[one-shot HSE06 on r2SCAN+rVV10 orbitals and geometries] free-standing rutile (P42/mnm) TiO2(110) slab with 6 cation layers, (2×1) surface supercell, unpassivated, 1 Ca_Ti + 1 V_O per 38 Å², dopants in the top cation layer (remark: not checked against measurements): solution energy (taking up rock-salt CaO and giving off rutile TiO2) = -0.007 eV per Ca
[PBEsol on r2SCAN+rVV10 geometries] a free-standing (100) film of 6 cation layers cut from polar orthorhombic (Pca21) ZrO2, polar axis c, 1×2 cell, bare, doped with 1 Ca for Zr and 1 O vacancy per 51 Å² cell, dopants in the outermost cation layer (remark: not checked against measurements; the doped film is only metastable): ΔE_sol per Ca, B1 CaO → m-ZrO2 = -0.256 eV per Ca, vacuum-level step change ΔΔE_vac (doped minus undoped, dopant side minus opposite side) = -0.68 eV